Calculated properties

| Formula | Theory | Remark | Computed lower sheet's gap [eV] | Computed upper sheet's gap [eV] |
|---|---|---|---|---|
| vertical TeO2/WSeTe heterostructure of monolayers | HSE06 with r2SCAN's spin-orbit shift | - | 1.49 | 3.67 |
| CF on GaSe | HSE06 with r2SCAN's spin-orbit shift | - | 2.98 | 4.91 |
| vertical SnO/HgI2 heterostructure of monolayers | HSE06 with r2SCAN's spin-orbit shift | - | 2.56 | 3.96 |
| BiClTe on MgAl2Se4 | HSE06 with r2SCAN's spin-orbit shift | - | 2.10 | 1.54 |
| vertical PdSe2/SnS2 heterostructure of monolayers | HSE06 with r2SCAN's spin-orbit shift | - | 2.46 | 2.25 |
| vertical CdBr2/SnS heterostructure of monolayers | HSE06 with r2SCAN's spin-orbit shift | - | 2.13 | 4.38 |
| vertical WSSe/MoTeSe heterostructure of monolayers | HSE06 with r2SCAN's spin-orbit shift | - | 1.59 | 1.90 |
| vertical WS2/TiNBr heterostructure of monolayers | HSE06 with r2SCAN's spin-orbit shift | - | 1.60 | 2.04 |
| ZrSe2 on SiH | HSE06 with r2SCAN's spin-orbit shift | - | 2.91 | 1.08 |
| TiNBr on InSe | HSE06 with r2SCAN's spin-orbit shift | - | 2.39 | 1.60 |
| MgCl2 on MoO3 | HSE06 with r2SCAN's spin-orbit shift | - | 3.04 | 7.44 |
| Mo0.5W0.5S2 on PtSSe | HSE06 with r2SCAN's spin-orbit shift | - | 2.11 | 2.05 |
| vertical PtSTe/ZrSe2 heterostructure of monolayers | HSE06 with r2SCAN's spin-orbit shift | unreliable, as it has next to no gap | 1.08 | 1.23 |
| arsenene on SnSe | HSE06 with r2SCAN's spin-orbit shift | - | 1.51 | 2.12 |
| vertical AlOCl/WSeTe heterostructure of monolayers | HSE06 with r2SCAN's spin-orbit shift | - | 1.49 | 7.51 |
| vertical MoSi2N4/PbFI heterostructure of monolayers | HSE06 with r2SCAN's spin-orbit shift | - | 2.77 | 2.40 |
| vertical WSe2/PtSe2 heterostructure of monolayers | HSE06 with r2SCAN's spin-orbit shift | - | 1.74 | 1.72 |
| vertical YOI/ZrSeS heterostructure of monolayers | HSE06 with r2SCAN's spin-orbit shift | - | 1.38 | 4.44 |
| vertical MoSi2N4/MgAl2S4 heterostructure of monolayers | HSE06 with r2SCAN's spin-orbit shift | - | 3.02 | 2.40 |
| WSeS on SnSe2 | HSE06 with r2SCAN's spin-orbit shift | - | 1.45 | 1.90 |
| vertical PtSTe/PtSSe heterostructure of monolayers | HSE06 with r2SCAN's spin-orbit shift | - | 2.11 | 1.23 |
| vertical LaOI/BiTeBr heterostructure of monolayers | HSE06 with r2SCAN's spin-orbit shift | - | 1.41 | 4.50 |
| vertical WSTe/MoTeS heterostructure of monolayers | HSE06 with r2SCAN's spin-orbit shift | unreliable, as it has next to no gap | 1.49 | 1.65 |
| SrFI on PdS2 | HSE06 with r2SCAN's spin-orbit shift | - | 2.21 | 5.42 |
| vertical ZrNBr/MoSi2N4 heterostructure of monolayers | HSE06 with r2SCAN's spin-orbit shift | - | 2.40 | 2.58 |
| vertical InOCl/Sb2Te3 heterostructure of monolayers | HSE06 with r2SCAN's spin-orbit shift | - | 0.718 | 4.25 |
| vertical PtTeSe/WSi2N4 heterostructure of monolayers | HSE06 with r2SCAN's spin-orbit shift | - | 2.73 | 1.13 |
| WSTe on PtSe2 | HSE06 with r2SCAN's spin-orbit shift | - | 1.74 | 1.65 |
| vertical LaOCl/phosphorene heterostructure of monolayers | HSE06 with r2SCAN's spin-orbit shift | - | 1.55 | 5.90 |
| vertical MoSeTe/WTeS heterostructure of monolayers | HSE06 with r2SCAN's spin-orbit shift | - | 1.65 | 1.59 |
| vertical BiTeI/antimonene heterostructure of monolayers | HSE06 with r2SCAN's spin-orbit shift | unreliable, as it has next to no gap | 1.47 | 1.17 |
| vertical WTe2/PtS2 heterostructure of monolayers | HSE06 with r2SCAN's spin-orbit shift | - | 2.62 | 1.14 |